one Pt atom on free-standing graphene with a four-atom hole (one C and its three neighbours) whose 6 rim atoms each carry one H
functional: r²SCAN+rVV10
remark: not checked against measurements; an electronic state is unsure; leaving the opening costs more
barrier to cross the sheet from its landing position: 0.91 eV

dimerized Si(100)-(2×1) surface saturated with one H atom per dimer atom, reaction Ru(chd)(CO)3 → Ru(chd)(CO)2* + CO (Ru(chd)(CO)3 = tricarbonyl(1,3-cyclohexadiene)ruthenium), 1.18 nm² periodic slab, gas held at 10 Pa
functional: transition-state theory on rev-vdW-DF2//r²SCAN+rVV10
remark: this method missed its lab check on sticking probabilities
log10(net TOF / s⁻¹) at 150 °C, without competing reactions: -12.8
log10(net TOF / s⁻¹) at 250 °C, without competing reactions: -10.4
log10(net TOF / s⁻¹) at 350 °C, without competing reactions: -8.7
log10(net TOF / s⁻¹) at 450 °C, without competing reactions: -7.5

vapor-phase SiH3OO splitting into neutral O2 and SiH3 fragments, parent molecule: silylperoxyl radical
functional: ωB97M-V//ωB97X-D3(BJ)
remark: not checked against measurements
dissociation energy at 0 K: 2.14 eV

wurtzite OZn, substitutional Hf impurity at the Zn site, lowest formation energy configuration for each q
functional: DD-r²SCAN
remark: not checked against measurements
lowest of the three principal elastic dipole components, charge +2, Fermi level pinned to the VBM (positive = lattice dilation): 7.7 eV
intermediate principal component of the defect elastic dipole in charge state +2, Fermi energy at the valence-band maximum, positive for a defect that expands the host: 13.8 eV
largest principal elastic dipole component, q = +2, Fermi level referenced to and set at the VBM (positive sign for lattice dilation): 13.8 eV

W(110) (clean surface), reaction C3H9Si* + H2O → C3H10OSi + H* at a full inhibitor layer of chlorotrimethylsilane (bound by SiMe3Cl → SiC3H9* + Cl*; 2.0 per nm²), lateral cell area: 1.48 nm²
functional: r²SCAN+rVV10
remark: this method missed its lab check on layers' densities and losses; a higher saddle may lie on the way; includes a rearrangement of the surface
activation barrier from the adsorbed state: 0.66 eV

SiO2 (amorphous, densified), reaction Si-O + H2O → Si-OH + H-O of one molecule with one Si-O bond, for cleavage of one 1.65 Å bond selected for a low transition-state energy, where the attacked Si has 4 O neighbors and the departing O has 2 Si neighbors, with an Si–O–Si angle of 123°
functional: transition-state theory on r²SCAN+rVV10
remark: not checked against measurements; the glass is a bond-switching model; no tunnelling or back reaction
log10 of the frequency factor in s⁻¹ at 900 °C, zero-point term included: 13.8

amorphous indium zinc oxide with an atomic In:Zn ratio of 1:5, O atom (bonded to 1 In and 3 Zn at 1.94 to 2.13 Å), quenched, defect-free, sample ID 2
functional: r2SCAN meta-GGA
remark: such values missed their lab check; a learned potential made the glass
NQCC C_Q for ¹⁷O: -1.24 MHz
quadrupole asymmetry parameter η: 0.68

diamond-cubic Ge, vacancy–vacancy complex (V_Ge–V_Ge), at the measured lattice, charge -2, spin 1, about C2h symmetry, nucleus: Ge with 4 Ge at 2.45 to 2.51 Å, 4.0 Å from the atom with the most spin, mean of 4 alike
functional: r²SCAN on HSE06 geometries
remark: the ground state is unsure; probably depends on the cell's size
Voronoi spin population of the atom: 0.027 electrons

anatase TiO2(001) with a terminal hydroxyl coverage of 4.7 OH/nm², reaction O-H* + SiMe3(NMe2) → O-SiMe3* + HNMe2 (first ligand exchange), 1.28 nm² slab cell
functional: RPBE//r²SCAN+rVV10
remark: r2SCAN+rVV10 missed its lab check on barriers; a barrierless path may exist; a higher saddle may lie on the way; a lower path may exist; the saddle covers only a later part of the step
activation barrier from an intermediate: 1.24 eV
ΔE‡ measured from the infinitely separated reactants: 0.93 eV
reverse reaction barrier relative to the adsorbed product state: 1.50 eV

single gas-phase pair of neutral Co and Rb atoms, energy: CM frame, scattering: classical, potential: repulsive part, state: lowest found
functional: scalar-relativistic PBE0
remark: not checked against measurements
momentum-transfer cross section at 100 eV: 3.68 Å²
momentum-transfer cross section at 300 eV: 2.35 Å²
momentum-transfer cross section at 1000 eV: 1.33 Å²
momentum-transfer cross section at 3000 eV: 0.677 Å²

monoclinic O2Zr, substitutional Sb impurity at the Zr site, charge 0, spin 1/2, about C1 symmetry, nucleus: O with 3 Zr at 2.15 to 2.27 Å and 1 Sb at 2.28 Å, 2.28 Å from the atom with the most spin
functional: PBEsol on HSE06 geometries
remark: this charge is never the stable one
¹⁷O hyperfine coupling (A_xx + A_yy + A_zz)/3: -36.5 MHz
anisotropic ¹⁷O hyperfine coupling constant b (A∥ = a + 2b): -8.12 MHz
oxygen-17 quadrupole coupling constant (QCC): -2.50 MHz
Voronoi spin population of the atom: 0.062 electrons

CH2CHCHC(a) → CHCHCHC(a) + H(a) on TiN(100)-N/Ti
functional: RPBE//rev-vdW-DF2
remark: not checked against measurements
Δ_rE for separately adsorbed species: 0.88 eV

SiGe (F-43m) with Bi on 0.926% of the Ge sites (2.2×10²⁰ cm⁻³), ordered alloy, periodic array of neutral dopants, at the undoped r2SCAN lattice, no spin-orbit coupling
functional: TASK on r²SCAN geometries
remark: not checked against measurements
Fermi energy above the conduction band edge for jellium doping of the pure host to the same electron density: 0.103 eV

c-CeO2(111) (fluorite, Fm-3m, free-standing slab, 5 cation layers), after adsorption of 1 H2O per 51 Å² on each of the two surfaces
functional: PBEsol on r²SCAN+rVV10 geometries
remark: not checked against measurements
energy relative to the bulk cubic (fluorite, Fm-3m) phase and free H2O at 0 K: 201.8 meV per cation

substitutional nitrogen impurity (N_O) in amorphous In-Ga-Zn-O of composition In:Ga:Zn = 2:1:3, threefold O site in the pristine host with Zn at 1.89 Å and In at 2.05 and 2.12 Å, E_F = E_C, ½N2 and ½O2 as references
functional: HSE06 hybrid DFT
remark: a learned potential made the glass; not checked against measurements, and a related check on crystals missed; one site in one model
ΔE_f (charge +1): 5.05 eV
ΔE_f (charge -1): 4.67 eV

a-SiO2 with OH:Si = 1:6 (Si36O75H6 cell), reaction Si-OH + NH3 → Si-NH2 + H2O of one molecule with one Si-OH bond, for one reaction site picked to give a low-energy transition state, where O joining 1 H and 1 Si at 125° is displaced from Si bonded to 4 O, breaking a 1.61 Å bond
functional: transition-state theory on r²SCAN+rVV10
remark: not checked against measurements; the glass is a bond-switching model; other bonds change too; may be several orders of magnitude too high; rough, as the saddle's unstable mode wasn't resolved; no tunnelling or back reaction
common logarithm of the rate per bond in s⁻¹ at sorption equilibrium with 1 bar of gas at 25 °C: -12.8

C2 on the (0001) surface of ruthenium precovered with 5.9 nitrogen atoms per nm², simulation cell of 1.02 nm² in the surface plane
functional: RPBE//rev-vdW-DF2
remark: the same calculation in rev-vdW-DF2 missed its lab check on clean surfaces; the layer rearranges into a higher form than its reference, and a lower one may exist
energy of formation from CH4(g) and H2(g): 4.44 eV
ΔΔE_ads vs. clean surface (positive = weaker binding): 0.85 eV

1.0×10²¹ cm⁻³ N-doped SiC (polytype 4H, P63mc, Si-site dopant fraction 2.08%), neutral dopant in a periodic supercell, hexagonal site with 4 C neighbors, undoped r2SCAN lattice parameters, 3m site symmetry, without SOC
functional: r2SCAN meta-GGA
remark: not checked against measurements; another form is close in energy, and other methods may prefer it
computed mean energy of the majority-spin N p level in the gap (above the valence band edge): 1.01 eV
computed bottom of the majority-spin N p level in the gap (above the valence band edge): 1.00 eV
computed top of the majority-spin N p level in the gap (above the valence band edge): 1.02 eV
electron filling of the majority-spin nitrogen p level in the bandgap: 100 %
share on N of the majority-spin N p level in the gap: 35 %

a free-standing (011) film of 8 cation layers cut from polar orthorhombic (Pca21) HfO2, polar axis c, with 3 HCl taken up on each face per 37 Å² cell
functional: one-shot HSE06 on r²SCAN+rVV10 orbitals and geometries
remark: not checked against measurements; includes the effect of the field from its faces' net charge; it may have no barrier to the lower form; only metastable
slab energy in excess of the bulk crystal and free HCl at 0 K, divided by the total area of both surfaces: 0.116 J m⁻²
excess energy over the bulk monoclinic (P21/c) polymorph and free HCl molecules at 0 K: 105.5 meV per cation

H interstitial near the amorphous Al2O3/amorphous InGa3Zn2O8 interface, 0.6 Å into the amorphous Al2O3 from interface 1, bonded to 1 O at charge +1, bonded to 2 O at charge -1, Fermi level at the VBM of amorphous InGa3Zn2O8, against H2 molecules
functional: HSE06 hybrid DFT
remark: one site in one model; the H stays a proton, with its electrons on the stack's own atoms; not checked against measurements
ΔE_f, charge state 0: 1.90 eV
ΔE_f, charge state -1: 3.90 eV

Zn2SiO4 in non-crystalline form, reaction Si-O + H2O → Si-OH + H-O of one molecule with one Si-O bond, at a representative 1.65 Å Si–O bond, with the attacked Si coordinated by 4 O, and the leaving O by 1 Si and 2 Zn at 117° and 134° to that bond
functional: r²SCAN+rVV10
remark: a learned potential made the glass; other bonds change too
change in zero-point energy on forming the prereaction complex from the gas-phase molecule and the empty glass: 0.10 eV
ZPVE contribution to the reaction energy ΔE_r (w.r.t. the gas-phase reactant and guest-free glass): 0.10 eV

the third transition state in the aqueous cleavage of the Ga-P bond of Ga(OH)2(H2O)-PH2 (a cluster model of GaP) by HBr, 3 further explicit waters, etchant at 1 mol/L, its parts already together, a path on which the metal first binds the new group; at this point: Ga-P breaks
functional: B3LYP-D4/C-PCM
gallium–phosphorus separation along the bond to the leaving group: 3.108 Å
imaginary frequency magnitude: 60 cm⁻¹

3C-SiC (F-43m), B on C's site next to a vacancy of C, in its lowest form at each charge
functional: DD-r²SCAN
remark: not checked against measurements
donor level (1+/0) above E_v: 2.11 eV
rate of change with pressure of E_T − E_V for the (+1/0) level: -5 meV/GPa
pressure derivative of the (+1/0) level depth below the conduction-band minimum: 3 meV/GPa

gas-phase reaction V(NHMe)4 → VH(NHMe)3 + HN=CH2
functional: ωB97M(2)//PBE0-D3(BJ)
remark: not checked against measurements; the saddle lies below the separated products
enthalpy of activation at 298 K (one step): 180.4 kJ mol⁻¹